Simulation summary

In for Si in plane 4 (site 4, with 4 Si as neighbours) at a contact of amorphous Ti0.33Si0.67 on Si, sample 2 was studied in HSE06 + spin-orbit coupling, where its segregation energy E<sub>seg</sub> from the bulk equals -0.7 eV and its electron Schottky barrier shift Δφ<sub>Bn</sub> equals 0.541 eV.

Within r2SCAN (our DFT code, on a learned potential's structure, mesh ang: 32), the Cu Σ9(114) GB with S segregated to the spacious substitutional site is found to have a ΔE<sub>seg</sub> per defect of -0.2 eV and a GB energy of 0.59 J/m^2.

Within kinetic Monte Carlo on r2SCAN (VASP), O/Mo(1 ML)/W(110) (3 L O<sub>2</sub> dosed at 300 K) is found to have an oxygen coverage θ<sub>O</sub> of 0.09 ML.

F hopping along Si⁰-Si³⁺-O at a Si(111)/SiO2 interface, model A (entry 45: Si-Si 2.36 Å, Si-O-Si 141°) with charge -1 was studied in HSE06 (VASP, on relaxed structures, arrangements: 3, force limit: 0.01), where its energy after the jump minus energy before equals -1.50 eV.

the oxidative addition of the H<sub>3</sub>Si–SiH<sub>3</sub> bond to SiH<sub>2</sub> was studied in CCSD(T) at the basis limit, where its ΔE‡ for insertion equals 12.57 kJ mol⁻¹, its energy of reaction equals -227.74 kJ mol⁻¹ and its singlet-to-triplet excitation energy of the inserting species equals 92.14 kJ mol⁻¹.

Within r2SCAN (VASP, on a learned potential's structure, mesh: 2), O hopping along Si⁰-Si¹⁺-O at a Si(001)/SiO2 interface, model A (entry 16: Si-Si 2.34 Å, Si-O-Si 139°) is found to have a formation energy with the atom's chemical potential taken in crystalline Si of -0.36 eV.

the C-doped Ru (10-12) GB (model 2, dopants at interstitial site 3 and the open substitutional site) was studied in r2SCAN (VASP, on a learned potential's structure, cutoff ev: 450, mesh ang: 32, semicore: True), where its ΔE<sub>seg</sub> per defect equals -0.0800 eV and its GB energy equals 1.41 J/m^2.

Within RPA (VASP, free layers: 2, k points: 12, layers: 4), oxygen on W(110) at -2% strain is found to have an oxygen adsorption energy (θ = 1/4 ML) of -4.17 eV and an incremental adsorption energy of O from 1/4 to 1/2 ML coverage of -4.04 eV.

B_Si at the a-Ti<sub>0.50</sub>Si<sub>0.50</sub>/Si contact (plane 3, site 2, 4 Si neighbours, sample 10) was studied in r2SCAN (VASP, relaxed), where its segregation energy E<sub>seg</sub> from the bulk equals -0.3 eV, its electron Schottky barrier shift Δφ<sub>Bn</sub> equals 0.580 eV and its V<sub>doped</sub> − V<sub>undoped</sub> equals -9.72 Å3.

substitutional B on Ge site 3 of plane 3, with 2 Ge and 2 Si nearest neighbors, in sample 3 of an amorphous Ti<sub>0.50</sub>(Si,Ge)0.50 contact to Si<sub>0.5</sub>Ge<sub>0.5</sub> was studied in a tunnelling model on HSE06 + spin-orbit coupling, where its log10 of the specific contact resistivity in Ω·cm² equals -9.21.

Within r²SCAN, a Σ = 7 (123) iridium grain boundary with one sulfur solute atom on its most confined substitutional site is found to have a ΔE<sub>seg</sub> per defect of -0.19 eV, a GB energy of 1.41 J/m^2 and a volume expansion per unit boundary area of 0.914 Å.

Sb for Si in plane 1 (site 1, with 4 Si as neighbours) at a contact of amorphous Pt0.50Si0.50 on Si, sample 1 was studied in r²SCAN, where its V<sub>doped</sub> − V<sub>undoped</sub> equals 7.87 Å3, its E<sub>res</sub> after dopant removal equals 0.00060 eV and its magnitude of the volume change remaining once the dopant is removed equals 0.23 Å3.